Computed values

rock-salt ScBi was studied in PBEsol, where its electrical resistivity of a square nanowire 8 nm wide at 300 K (with SOC) equals 55.2 μΩ cm.
In the lab, Bi4Ti3O12 (Aea2) shows a density of 7.85 g/cm³ (orthorhombic). Bi₄Ti₃O₁₂ (space group Aea2) was studied in r2SCAN, where its D_calc equals 7.93 g/cc, its E_compound − E_competing phases equals -16 meV per atom and its atomization energy per atom equals 5.30 eV atom⁻¹.
Within r2SCAN, the (310) surface of TaNb4C5 (space group I4/m) is found to have a γ_surf of 1.6 J m-2.
Within r2SCAN, KBa₃Hf₂Nb₂O₁₂ (space group P4̄m2) is found to have an rms Fermi velocity of 4.07 10⁵ m/s, a plasma frequency along the a axis of 2.51 eV, a ħω_p,b of 2.51 eV and a plasma frequency along the c axis of 2.47 eV.
Within r²SCAN+rVV10, the Rh₃AlBi₂ (0001) surface (space group P6̄2m) is found to have a γ_surf of 0.9 J m-2.
Within r2SCAN, the MgBeMn₂Ga₄Mo₃O₁₆ (0001) surface (space group P3m1) (remark: may be polar) is found to have a γ_surf of 1.2 J m-2.
Within r2SCAN, half-Heusler ZrIrAs is found to have a calculated minimum direct band gap of 0.66 eV.
Within Boltzmann equation in PET-MAD, on a structure that the potential relaxed and DFT didn't, with Sr's mass set to 40.1, Sr₃Sc₂Ge₃O₁₂ (space group Ia3̄d) (temperature: 300, mass of: Sr, mass: 40.1) is found to have a mean phonon thermal conductivity at 300 K from ML-potential Boltzmann transport with mass substitution on one element of 7.80 W/m-K, a lattice thermal conductivity along the most conductive direction at 300 K from the Boltzmann transport equation (machine-learned potential, atomic mass of one element changed) of 7.80 W/m-K, a smallest eigenvalue of κ_lat (MLIP, phonon BTE, T = 300 K, one element's mass altered) of 7.80 W/m-K, a lattice thermal conductivity anisotropy ratio κ_max/κ_min at 300 K (BTE, machine-learned potential, one element's mass changed) of 1.00, an average isotopically pure lattice thermal conductivity at 300 K (BTE, machine-learning potential, atomic mass of one element changed) of 7.85 W/m-K and a mean relative phonon linewidth at 300 K (BTE, machine-learning potential, one element's mass changed) of 1.16 %.
The (111) surface of Ni3Si (space group Pm-3m) (no spin) was studied in r2SCAN, where its work function φ equals 5.1 eV.
Within r²SCAN+U, CaNi₂O₃(O₂) (space group Pmmn) is found to have a calculated energy gap of 0.4 eV.
Within HSE06+D3, GaTeI (space group Pnnm) is found to have a calculated energy gap of 2.4 eV.
Zr₃As₂Se₂ (space group R3̄m) was studied in r²SCAN, for the best-conducting or the mean polarisation (remark: above a zero of ε1 at 1.48 eV that is too damped to count), where its E_pl of the lowest plasmon mode (best-conducting or average polarization) equals 19.03 eV.